Simulation summary

deposition of ruthenium on Ru(0001) by thermal ALD cycles of Ru(CH2CHCH2)2(1,5-C8H12)/N2O (doses: 10 Pa for 2 s then 100 Pa for 10 s, with 5 s purges, cod: 1,5-cyclooctadiene) was studied in a mean-field microkinetic model on optB88-vdW//rev-vdW-DF2 (worse than guessing on published processes) (remark: this model missed its lab check; the model has no sink for the precursor's carbon, so any that stays limits growth; self-limited growth, with solid C favoured; may be a numerical spike), where its net growth per cycle (GPC) of Ru at 300 °C equals 0.30 atoms/nm². The etch step (*Ge)2(*GeF)SiF + HF(g) → (*Ge)(*GeF)SiF2 + *GeH (HF breaking the Si-Ge back bond) on F-terminated Si0.5Ge0.5(100)-(2×1) with one F per dimer atom (at the Si atom initially bonded to one F (1.59 Å) and three Ge (2.38, 2.38, 2.46 Å), 2.38 Å bond cleaved, 1.22 nm² surface cell) was studied in r2SCAN+rVV10 (remark: one random arrangement of the alloy), where its μ⊥(TS) − μ⊥(initial surface) per cell, positive toward the vacuum equals 0.11 e Å, its Hirshfeld charge of the reacting Ge in the TS equals -0.07 e, its Hirshfeld charge of the reacting Si in the TS equals 0.28 e, its Hirshfeld charge of the reacting F in the TS equals -0.03 e, its Hirshfeld charge of the reacting H in the TS equals 0.11 e and its shift in the cell's outward dipole moment in the adsorbed-product state, referenced to the surface before the step equals 0.01 e Å. Within RPBE-D3//r2SCAN+rVV10, HfCl4 adsorbed on hydroxylated anatase TiO2(001), with 4.7 terminal OH per nm² (coverage 0.78 per nm², intact) (remark: not checked against measurements; the real surface's reconstruction is left out) is found to have an adsorbate binding energy Eb (more negative = stronger binding) of -0.51 eV. Within r2SCAN+rVV10, the reaction Si-O + H2 → Si-H + H-O of one molecule with one Si-O bond in organosilicate glass (SiCOH) with 25% of the bridging O atoms replaced by CH2 (Si32C16O48H32 supercell) (at one 1.62 Å bond picked as typical, with the attacked Si bonded to 3 O and 1 C, and the leaving O to 2 Si at an angle of 138° to the bond, before the molecule comes) (remark: the glass is a bond-switching model) is found to have a net Bader charge of the silicon atom under attack of 3.15 e and a Bader charge of the leaving oxygen of -1.64 e. the reactant complex of the gas-phase ligand exchange Ni(CH2CHCH2)Cp + Zn(C2H5)2 → Ni(C2H5)Cp + Zn(CH2CHCH2)(C2H5) (singlet state) was studied in ωB97X-D3(BJ), where its molar entropy at 298 K and 1 bar referenced to the isolated reactants equals -185.8 J/(mol K) and its sum of Hirshfeld charges on the atoms of the first reactant equals 0.11 e. Within DFT-HSE06, a vacancy of O in alpha-quartz GeO2 (P3121) (in its lowest form at each charge) (remark: not checked against measurements) is found to have a V_rel (q = +2, EF = VBM) of -18.8 Å3, a trace of the relaxation volume tensor for q = +2, EF at the CBM of -0.8 Å3, a linear strain dependence of the formation energy under in-plane biaxial tension on (001), defect charge +2, Fermi level pinned at the valence band edge of 112 meV/%, a strain sensitivity of the defect formation energy under [100] uniaxial tensile stress, signed minimum over orientations (q = +2, Fermi level at VBM) of -38 meV/% and a strain coefficient of the formation energy (tension positive) for uniaxial loading along [100] with free lateral relaxation, most positive over orientations, charge +2, Fermi level at EV of 100 meV/%. Within HSE06 on r2SCAN geometries, a Ga atom (bonded to 4 O; 3.51 Å from the defect) at interstitial H (charge -1; as H on metal; nearest metals In at 1.7 Å, Ga at 2.9 Å, In at 2.9 Å, Ga at 3.4 Å and Ga at 3.5 Å) in amorphous InGaZnO4 of low density (5.53 g/cm³) (remark: such values missed their lab check; a learned potential made the glass; usually not the lowest form at this charge; includes a lasting rearrangement of the glass) is found to have a C_Q (e²qQ/h) of ⁷¹Ga of 19.1 MHz. Within DFT-PBEsol, HfO2:Ti (37.5 cat%) in the monoclinic P21/c phase (0 GPa, Hf20Ti12O64 quasirandom supercell, single configuration) (remark: not checked against measurements) is found to have a shortest lattice parameter of the pseudocubic cell of 4.985 Å, a second-longest pseudocubic lattice parameter of 5.068 Å and a longest cell edge in the pseudocubic setting of 5.198 Å. O vacancy decorated with 2 H atoms near the amorphous Al2O3/amorphous InGaZn4O7 interface (z = 0.4 Å into amorphous Al2O3, with z = 0 at interface 2) was studied in DFT-HSE06 (remark: one site in one model; shallow levels aren't counted; the passivant doesn't stay bonded at the defect; a nearby site is lower; a lower state of another sort isn't counted; includes a wider rearrangement of the stack), where its lowest-formation-energy charge state across the whole amorphous InGaZn4O7 band gap equals 4 e. A beryllium substitutional on indium in InAl7N8 (Cm) (alloy with ordered site occupancies) was studied in DFT-HSE06 (remark: not checked against measurements), where its zero-phonon energy for electron capture at a centre of charge 0 equals 3.52 eV, its relaxation energy for electron capture in charge state 0 equals 1.16 eV, its average phonon energy for electron capture in charge state 0 equals 63 meV, its Huang–Rhys factor (lower bound) for electron capture in the 0 charge state equals 18.4, its classical CC-diagram barrier to nonradiative electron trapping by a defect of charge 0 equals 1.20 eV and its free-to-bound emission peak (radiative electron capture, initial q = 0) equals 2.36 eV. the aqueous conversion of [AlF2(OH)(H2O)3] (octahedral, singlet) to [AlF2(OH)(H2O)2] (trigonal bipyramidal, singlet) (balanced by liquid water) was studied in r2SCAN-D4/SMD//B3LYP-D4 with no outer waters (remark: not checked against measurements), where its ΔG°(25 °C) equals -8.0 kJ/mol. Within PBE0-D3(BJ)//ωB97X-D3(BJ), the gas-phase dissociation Si(O)MeCl → SiOCl + CH3 (remark: not checked against measurements) is found to have a BDE(0 K) of 3.57 eV. The band of the O-H stretch of OH bonded to three Zn (3 modes per cell) at the reacting site before the step O-H* + MoO2Cl2 → O-MoO2Cl* + HCl on hydroxylated wurtzite ZnO(0001) surface at a bridging OH coverage of 5.6 nm⁻² (1.1 nm² surface cell) was studied in DFT-PBEsol (remark: not checked against measurements; the slab has an unscreened polarization field), where its per-cell infrared absorption intensity for light polarized normal to the surface equals 4.8 km/mol. Within DFT-r2SCAN, GaAs (F-43m) with Mg on 3.7% of the Ga sites (8.1×10²⁰ cm⁻³) (periodic array of neutral dopants, at the undoped r2SCAN lattice, no spin-orbit coupling) (remark: not checked against measurements) is found to have an Ec(L) − E_CBM in the undoped host of 0.410 eV and a change in L-valley energy upon doping, measured from the conduction band edge of 0.009 eV. Within rev-vdW-DF2//r2SCAN+rVV10, initially clean monoclinic ZrO2(-111) with 0.8 O atoms per nm² replaced by S (1.33 nm² supercell) is found to have a ΔE_vac vs. the unmodified surface (referenced to the potential deep in the slab) of 0.25 eV. Within DFT-HSE06, a silicon interstitial in α-quartz silicon dioxide (spin-polarized, total moment 0 μB at charge state +4 and 1 μB at charge state +3, not the lowest-energy structure but a metastable one at charge state +4) (remark: one charge is never the lowest (negative U); an unsure charge correction; one vibration describes it poorly; such barriers missed their lab check, and real ones can be far lower) is found to have a height of the crossing point above the initial-state minimum in the configuration coordinate diagram, hole capture at q = +3 of 0.38 eV and a Marcus-theory energy barrier to hole capture, initial charge +3 of 0.19 eV. Within DFT-r2SCAN, a pair made of hydrogen at an interstitial site and hydrogen at an interstitial site in theta-aluminum oxide (lowest-energy structure taken separately for each charge) (remark: the pair may not be bound; not checked against measurements) is found to have a V_rel (q = -2, EF = VBM) of 11.0 Å3, a trace of the relaxation volume tensor for q = -2, EF at the CBM of -3.4 Å3, a linear strain dependence of the formation energy under in-plane biaxial tension on (001), defect charge -2, Fermi level pinned at the valence band edge of -109 meV/% and a dE^f/dε under [100] uniaxial tension, charge state -2, EF = EV of -76 meV/%. A top Mg atom (originally bonded to 5 O) carrying 1 Me2amd (the surface has 1 H on its O atoms; Me2amd = N,N'-dimethylacetamidinate) on unpassivated MgO(100) surface (1.41 nm² supercell) was studied in r2SCAN+rVV10 (remark: a state may be metastable), where its Bader charge q of the magnesium atom equals 1.75 e, its total ligand charge by Bader partitioning equals -0.85 e, its displacement of the Mg atom toward the vacuum equals 0.20 Å, its minimum Mg-surface bond length equals 2.05 Å and its number of bonds still linking the Mg atom to the surface equals 5. polar orthorhombic (Pca21) HfO2 with Ti on 6.25% of the cation sites ((001) film at +2% biaxial strain, one quasi-random Hf30Ti2O64 cell, single domain, axis 1 the long one and 3 along the polarization as counted from fluorite) was studied in DFT (LDA) (remark: not checked against measurements), where its elastic constant C44 equals 87 GPa, its elastic constant C55 equals 71 GPa and its elastic constant C66 equals 116 GPa. The reaction Si-O + HF → Si-F + H-O of one molecule with one Si-O bond in organosilicate glass (SiCOH) with one methyl group to each Si (modelled as Si22C22O33H66) (lowest found in a search over such bonds) was studied in r2SCAN on r2SCAN+rVV10 geometries (remark: barely checked against measurements; the glass is a bond-switching model; probably about 0.2 eV too low, to judge by coupled cluster on molecules; a higher saddle may lie on the way), where its barrier height ΔE‡ relative to the infinitely separated molecule and glass equals 0.68 eV. interfacial W in the Ru(0001)/Ti-TiN(111) coincidence interface (Ti-terminated TiN) (substitutional at the most loosely packed Ru site, 1.01 nm² per solute, 16:13 supercell matching, rotation 13.9°, in-plane strain in TiN of 0.3% and 0.3%) was studied in DFT-r2SCAN (remark: not checked against measurements; an idealized interface, with no sites tried inside the TiN), where its energy change on moving the solute from a substitutional site in bulk Ru to the segregation site equals 0.31 eV. Within r2SCAN+rVV10, one Sc atom on free-standing monolayer 1H-MoSe2 with a vacancy of one Mo and all its six Se neighbours (remark: not checked against measurements; may not be converged; the empty opening is metastable; assumes that the spin changes freely; leaving the opening costs more) is found to have a cross-layer diffusion barrier starting at the landing site of 0.27 eV. the SiBr3 adsorbate on the Si termination of HfSi(210) (axis convention b < c < a) was studied in RPBE//rev-vdW-DF2 (remark: the same calculation in rev-vdW-DF2 missed its lab check), where its formation energy relative to HBr(g), SiH4(g) and H2(g) equals -3.15 eV. Within scalar-relativistic Hartree-Fock, a free pair of neutral fluorine and gold atoms (lowest electronic state found, relative to the separated-atom limit) (remark: not checked against measurements) is found to have an interaction energy at a separation of 1.2 Å of 26.62 eV, an interaction energy at a separation of 1.3 Å of 15.02 eV, an interaction energy at a separation of 1.4 Å of 7.967 eV, an interaction energy at a separation of 1.5 Å of 3.767 eV, an interaction energy at a separation of 1.6 Å of 1.320 eV and an interaction energy at a separation of 1.8 Å of -0.766 eV. anatase TiO2 with 2 Al for Ti and 1 O vacancy in 8 formula units (lowest arrangement found, (101) film at -2% biaxial strain, space group P-1, the ideal anatase cell's axes, single domain at 0 K and fixed strain) was studied in r2SCAN+rVV10 with PBEsol's Born charges and ε∞ (remark: this method missed its lab check; the anatase cell is partly reconstructed; functionals give different space groups; for one orientation of the dopants), where its minimum eigenvalue of the total (electronic + ionic) dielectric tensor equals 14.6, its intermediate principal static relative permittivity equals 18.8 and its highest principal value of the static permittivity tensor equals 22.6. Within ωB97M-V//ωB97X-D3(BJ), the gas-phase dissociative electron attachment e⁻ + Ru(allyl)I(CO) → Ru(allyl)(CO)⁻ + I (remark: not checked against measurements; a ground state's spin is unsure) is found to have a 0 K thermochemical threshold energy of 1.87 eV. Within DFT-r2SCAN, rhenium at an interstitial site in diamond cubic silicon (Fd-3m) (in the q = +1 charge state) (remark: such values missed their lab check; one k-point can split like atoms by about 0.3 eV; the frozen core may make Si's shifts 10 to 20% too large) is found to have a ΔEB(Si 2p) relative to the perfect crystal (initial state, mean of 4 atoms 2.4 Å from the defect centre) of 0.84 eV, a ΔEB(Si 2p) relative to the perfect crystal (initial state, mean of 6 atoms 2.7 Å from the defect centre) of 0.47 eV and a ΔEB(Si 2p) relative to the perfect crystal (initial state, mean of 5 atoms 4.5 Å from the defect centre) of 0.30 eV. Within CCSD(T)//ωB97X-D3(BJ), the gas-phase dissociative electron attachment e⁻ + GeMeCl3 → GeMeCl2 + Cl⁻ (remark: not checked against measurements) is found to have a 0 K thermochemical threshold energy of 0.54 eV. A Si atom (bonded to 3 H, and to Si and Ti of the surface) of intact adsorbed Si2H6 on clean C54-TiSi2(001) slab (θ = 0.64 nm⁻²) was studied in RPBE ΔSCF on r2SCAN+rVV10 geometries (remark: its lab check passed, but had no case like this; the thin slab distorts; the surface is metastable, as it has a lower form; partly dissociated, with a bond stretched by over 18%; at best metastable, as a reacted form is lower), where its Si 2p3/2 binding energy (referenced to the Fermi level, calibrated to one measured line) equals 99.95 eV and its EB(Si 2p3/2) − EB(substrate Si 2p3/2) equals 0.87 eV. [BiCl(H2O)7]2+ (solvent: water) (dodecahedral ligand environment, total spin 0) was studied in ωB97M-V/SMD//B3LYP-D4 with no outer waters, where its highest occupied orbital eigenvalue εH equals -10.379 eV, its LUMO level (possibly a diffuse orbital) equals 0.404 eV, its continuum solvation energy equals -947.1 kJ/mol and its μ (center-of-mass origin) equals 10.78 D. gaseous SbOBr (name: bromooxoantimony) was studied in ωB97M-V//ωB97X-D3(BJ), where its Sb 5p weight in the excess-electron MO of the relaxed anion equals 70 %, its O 2p weight in the excess-electron MO of the relaxed anion equals 22 %, its Br 4p weight in the excess-electron MO of the relaxed anion equals 4 % and its rms radius of the anion orbital holding the extra electron after geometry relaxation equals 1.9 Å. the gas-phase dissociation BMe2F → BMe2 + F was studied in CCSD(T)//ωB97X-D3(BJ) (remark: not checked against measurements), where its BDE(0 K) equals 7.31 eV.